When the reaction Ru(tmm)(CO)3 → Ru(tmm)(CO)2* + CO (Ru(tmm)(CO)3 = tricarbonyl(trimethylenemethane)ruthenium) at a full inhibitor layer of (dimethylamino)dimethyl(3,3,3-trifluoropropyl)silane (bound by SiMe2(C2H4CF3)(NMe2) + H* → SiC5H10F3* + C2H7N; 0.7 per nm²) on methylated a-SiO<sub>2</sub> slab modeling SiOCH, bearing 2.8 Si-CH<sub>3</sub> groups and 1.4 OH groups per nm² (1.45 nm² cell, gas at 10 Pa) is calculated with transition-state theory on optB88-vdW//r²SCAN+rVV10 (remark: not checked against measurements; one patch of a glass that a learned potential made; the slab may have a lower form; with estimated vibrations), the k<sub>B</sub> T² d ln k/dT for the reaction from the adsorbed state at 250 °C is 1.83 eV, the log10[k(250 °C)/s⁻¹] for the adsorbed precursor state reacting is -4.5, the base-10 logarithm of the reverse rate coefficient in s⁻¹ at 250 °C is 12.6, the E<sub>a</sub>,des of the gaseous product at 250 °C (Arrhenius) is 0.18 eV, the log10[k<sub>des</sub>(product) (s⁻¹)] at 250 °C is 12.2 and the log10 of the reaction probability per surface collision at 250 °C is -16.2.

When the rhodium interstitial in 4H-CSi (net spin 2 μB at charge +1 and 1 μB at charge 0, in a metastable form at charge 0) is calculated with DD-r²SCAN (remark: the spin is unsure; the carrier changes its orbital on the way; one vibration describes it poorly; other motions may carry the capture; such barriers missed their lab check, and real ones can be far lower), the Marcus barrier for hole capture in charge state 0 is 0.06 eV.

We ran transition-state theory on r²SCAN+rVV10 on butanethiol adsorbed on bare Cu(111) surface (0.88 nm² cell) and found that its Arrhenius desorption activation energy of the intact molecule at 250 °C is 1.06 eV, its log₁₀ of the Arrhenius prefactor for desorption of the intact molecule, in s⁻¹, at 250 °C is 17.3, its decadic logarithm of the molecular desorption rate constant in s⁻¹ at 150 °C is 4.6, its decadic logarithm of the molecular desorption rate constant in s⁻¹ at 250 °C is 7.0, its decadic logarithm of the molecular desorption rate constant in s⁻¹ at 350 °C is 8.7 and its decadic logarithm of the molecular desorption rate constant in s⁻¹ at 450 °C is 9.8.

We ran rev-vdW-DF2 on substitutional C on one Si site 6.1 Å below the Si-terminated CoSi<sub>2</sub>(111) surface (remark: this method missed its lab check on pure metals; the thin clean slab is slightly more stable with its upper planes slid; a whole plane shifted sideways, so it may depend on the slab's size) and found that its reaction energy for C substitution on the Si site, consuming CH<sub>4</sub>(g) and producing 2 H<sub>2</sub>(g) and Si(s) is 4.08 eV.

We ran ωB97M-V//r²SCAN+rVV10 on the reaction [C2H3O2]* + Ru(tmm)(CO)3 → [C2H3O2]Ru(tmm)(CO)2* + CO (Ru(tmm)(CO)3 = tricarbonyl(trimethylenemethane)ruthenium) at a full inhibitor layer of acetic acid (bound by AcOH + NH2* → C2H3O2* + NH3; 4.3 per nm²), less one molecule per cell, on amorphous Si<sub>3</sub>N<sub>4</sub> film surface with NH<sub>2</sub> and NH site densities of 4.3 and 4.3 nm⁻², respectively (1.16 nm² cell) (remark: not checked against measurements; an unconfirmed saddle; its edge-sharing tetrahedra may be unusually reactive; one patch of a glass that a learned potential made; the slab has a lower form) and found that its transition-state level, with the zero of energy at the separated reactants is 0.88 eV and its activation barrier relative to the adsorbed state is 1.61 eV.

When the gas-phase DEA channel BF<sub>2</sub>(OH) + e⁻ → BF<sub>2</sub> + OH⁻ is calculated with ωB97M-V//ωB97X-D3(BJ) (remark: not checked against measurements), the reaction threshold energy from thermochemistry at 0 K is 4.77 eV.

When a vacuum-separated HfO<sub>2</sub> (101) slab containing 8 cation planes and constructed from the non-centrosymmetric orthorhombic structure (space group Pca2_1) (polar axis c, at +1.5% biaxial strain, with 1 × (OH⁻ added on the positive face and H⁺ added on the negative face) per 37 Å² cell) is calculated with r²SCAN+rVV10 (remark: not checked against measurements), the layer-averaged bond length for cation layer 7 (layer 1 at the positive polar face) is 2.135 Å and the layer-averaged bond length for cation layer 8 (layer 1 at the positive polar face) is 2.068 Å.

We ran PBEsol on the band of the symmetric Ir-O stretch of O bonded to three Ir (4 modes per cell) on Ir(111), with a quarter layer of O in fcc hollows (2×2) (1.0 nm² cell) (remark: such values missed their lab check in r2SCAN+rVV10) and found that its intensity-weighted mean harmonic frequency is 529 1/cm.

We ran DD-RSH-CAM on the carbon interstitial in triclinic Ge<sub>4</sub>SSe<sub>3</sub> [P-1] (an ordered alloy) (remark: a lower state may be missing; a further charge may be stable; this method missed its lab check) and found that its minimum stable charge state is -2 e.

We ran r²SCAN-D4//ωB97X-D3(BJ) on the gas-phase dissociative electron attachment e⁻ + Ti(NMe2)2(OH) → Ti(NMe2)2⁻ + OH (remark: not checked against measurements) and found that its reaction threshold energy from thermochemistry at 0 K is 4.99 eV.

We ran ωB97X-D3(BJ) on the transition state of the gas-phase oxygen transfer RhCl(CO)2 + N2O → RhOCl(CO)2 + N2 (singlet path) and found that its breaking nitrogen–oxygen bond distance is 1.69 Å, its MBO of the breaking N–O bond is 0.45, its length of the forming Rh–O bond is 1.91 Å and its MBO(Rh···O) for the bond being formed is 0.78.

When MoO2Cl2 adsorbed on a full inhibitor layer of acetylacetone (enol) (bound by Hacac + OH* → C5H7O2* + H2O; 3.0 per nm²), less one molecule per cell, on hydroxylated monoclinic ZrO<sub>2</sub> (-111) surface with a bridging OH density of 4.5 nm⁻² (1.33 nm² cell) is calculated with transition-state theory on r²SCAN+rVV10 (remark: not checked against measurements; the reference layer relaxed to a lower form; with estimated vibrations), the Arrhenius desorption activation energy of the intact molecule at 400 °C is 1.33 eV, the log₁₀ of the Arrhenius prefactor for desorption of the intact molecule, in s⁻¹, at 400 °C is 18.7, the decadic logarithm of the molecular desorption rate constant in s⁻¹ at 250 °C is 5.9, the decadic logarithm of the molecular desorption rate constant in s⁻¹ at 400 °C is 8.7 and the decadic logarithm of the molecular desorption rate constant in s⁻¹ at 550 °C is 10.5.

We ran r²SCAN+rVV10 on Cu5 cluster on H-terminated Si(110) (one H per top Si atom) (remark: this method missed its lab check; reactions weren't searched for, so a lower one may exist) and found that its relative energy of the surface-bond-cleaving geometry versus the lowest-lying intact geometry is -3.68 eV.

We ran optB88-vdW//rev-vdW-DF2 on AlHF<sub>2</sub>* → AlHF* + F* on Ru(0001) (remark: the same calculation in rev-vdW-DF2 missed its lab check) and found that its E<sub>a</sub> from the adsorbed reactant is 1.01 eV and its E<sub>TS</sub> relative to the gas-phase reactant is -1.34 eV.

We ran r2SCAN on a Ga atom (neighbours O at 1.83, 1.85 and 1.87 Å; nearest metal Ga at 2.71 Å; 1.9 Å from the defect) with the most spin in its sphere at an O vacancy (charge +1; the missing O was bonded to 3 Ga; nearest metals Ga at 1.5 Å, Ga at 1.9 Å, Ga at 2.1 Å, Ga at 3.2 Å and Ga at 3.5 Å) in amorphous In-Ga-O with In:Ga = 1:5 (remark: not checked against measurements; a learned potential made the glass; this method's Ga and In couplings were 30 to 70% too small in two measured radicals; the isotropic part lacks core polarization; this form is never the stable one in HSE06) and found that its ⁶⁹Ga isotropic hyperfine coupling constant is 2136 MHz, its smallest-magnitude principal component of the ⁶⁹Ga HFC tensor is 2057 MHz, its principal ⁶⁹Ga hyperfine coupling constant of intermediate magnitude is 2059 MHz and its largest-magnitude principal value of the ⁶⁹Ga hyperfine tensor is 2292 MHz.

When an In atom (bonded to 5 O; to 6 O without the defect; 2.19 Å from the defect) at an O vacancy (charge +2; the missing O was bonded to 3 In and 1 Zn; nearest metals Zn at 1.7 Å, In at 2.2 Å, In at 2.3 Å, Ga at 3.1 Å and Ga at 3.3 Å) in amorphous InGaZnO4 is calculated with r2SCAN (remark: not checked against measurements; a learned potential made the glass; includes a lasting rearrangement of the glass; without the cell's charged background, about 0.2 eV higher per unit of positive charge; with the core hole its sign may differ), the ΔE<sub>B</sub>(In 1s, initial state) with respect to the pristine-film In average is 0.07 eV and the initial-state In 1s core-level binding energy shift relative to the same atom in the defect-free structure is 0.22 eV.

We ran ωB97M-V//ωB97X-D3(BJ) on gaseous BaMe⁻ (anion of: methylbarium) and found that its spin multiplicity of the ground state is 1.

When the I<sub>2</sub> stacking fault on (0001) in hexagonal BN [P6<sub>3</sub>mc] (repeated every 50 Å) is calculated with HSE06 on r²SCAN geometries, the calculated band gap of the unfaulted crystal is 6.521 eV.

When the gas-phase reaction CH2NH → HCN + H2 is calculated with optB88-vdW//PBE0-D3(BJ) (remark: not checked against measurements), the molar reaction enthalpy at 298 K is 44.4 kJ/mol.

When gaseous Sc(dmap)3 (dmap: 1-dimethylamino-2-propoxo) is calculated with PBE0-D3(BJ), the shortest Sc-O bond length (center to ligand) is 1.967 Å, the longest Sc–O coordination distance at the Sc center is 1.993 Å, the shortest Sc-N bond length (center to ligand) is 2.387 Å, the longest Sc–N coordination distance at the Sc center is 2.598 Å, the IAO net atomic charge on the central scandium atom is 1.35 e and the q<sub>Bader</sub>(Sc), central atom is 2.09 e.

When the Si–H bond-breaking reaction of SiHF<sub>2</sub>-H with water in the aqueous phase (3 further explicit waters, in pure water, an alternative to the lowest path found, associative path) is calculated with LC-ωPBE-D3(BJ)/SMD//B3LYP-D4 (remark: this method missed its lab check; rough, as a constrained structure stands in for a saddle), the maximum Gibbs energy rise from the reactants or any minimum to a later transition state at 25 °C is 66.7 kJ/mol.

We ran ωB97M-V/SMD//B3LYP-D4 on the aqueous cleavage of the Si-Si bond of SiH(OSiH3)(SiH3)-SiH3 (a cluster model of silicon's native oxide) by HF (3 further explicit waters, etchant at 1 mol/L, associative path) (remark: this method missed its lab check) and found that its in vacuo electronic energy contribution to the free energy of activation at 25 °C is 92.1 kJ/mol, its continuum solvation term of the activation Gibbs energy ΔG‡ at 25 °C is -54.2 kJ/mol, its zero-point component ΔE<sub>ZPE</sub> of the Gibbs activation energy at 25 °C is -4.0 kJ/mol, its thermal contribution to the activation enthalpy (excluding zero-point energy) at 25 °C is -0.1 kJ/mol and its ΔG‡ − ΔH‡ at 25 °C (entropic term, −TΔS‡) is 52.6 kJ/mol.

When the gas-phase DI channel e⁻ + AsCl<sub>2</sub>Br → 2e⁻ + AsClBr⁺ + Cl is calculated with ωB97M-V//ωB97X-D3(BJ) (remark: not checked against measurements), the reaction threshold energy from thermochemistry at 0 K is 11.62 eV.

We ran r2SCAN on an O atom (bonded to 4 In; 2.92 Å from the defect) at an O vacancy (charge +2; the missing O was bonded to 4 In; nearest metals In at 2.0 Å, In at 2.4 Å, In at 2.5 Å, In at 2.7 Å and In at 3.2 Å) in amorphous In<sub>2</sub>O<sub>3</sub> (remark: not checked against measurements; a learned potential made the glass; includes a lasting rearrangement of the glass; without the cell's charged background, about 0.2 eV higher per unit of positive charge; with the core hole its sign may differ) and found that its ΔE<sub>B</sub>(O 1s, initial state) with respect to the pristine-film O average is 0.05 eV and its initial-state O 1s core-level binding energy shift relative to the same atom in the defect-free structure is -0.23 eV.